| Crystal | Symmetry | System | Method | Remark | Result | experimental value |
|---|---|---|---|---|---|---|
| cubic NbC | - | (110) biaxial strain, ε = -0.8% | MACE-MPA-0 (machine-learned potential) | - | strain energy 2.799 meV atom⁻¹; average of the two in-plane principal stresses (tension taken as positive) -4.968 GPa | - |
| Mg2Sc3MnS8 | R-3m, No. 166 | at p = 1 GPa | rMS-RPBEl | - | total magnetic moment per atom 0.29 Bohr magnetons per atom | - |
| MgTi2C | R-3m, No. 166 | sheared by +5.4% between the [11-20] and [0001] axes | DFT-r2SCAN | - | DOS within ~0.2 eV of EF 0.435 states/eV per atom; average Fermi velocity 3.345 10⁵ m/s; strain energy 2.065 meV atom⁻¹; tangential stress 1.273 GPa | - |
| CrN | I4/mmm | -2% uniaxial strain along [100] | DFT-r2SCAN | - | DOS within ~0.4 eV of EF 0.106 states/eV per atom; highest spin moment of any atom 2.516 μB; strain energy 6.203 meV atom⁻¹; uniaxial normal stress (compression negative) -10.41 GPa | unstrained CrN (phase not stated): ordered moment = 2.36 μB (for Cr, 4.2 K, low-temperature distorted phase, neutron diffraction) |
| C3H6WN2O6 | P21/m, No. 11 | - | r²SCAN+rVV10 | - | formation energy from the elements -0.61 eV atom⁻¹ | - |
| MnNi5 | P-62m | -2.25% biaxial strain in the (0001) plane | DFT-HSE06 | - | total magnetic moment per atom 1.29 Bohr magnetons per atom | - |
| MgPt4Zn3 | I4/mmm, No. 139 | (100) biaxial strain, ε = +2.4% | PET-OMAD-S (machine-learned potential) | - | volume 14.5 Å³/atom | - |
| TiPtIn | P-62m | - | DFT-r2SCAN | doubtful: it includes the strain energy of another functional's geometry | formation energy from the elements -0.68 eV atom⁻¹ | - |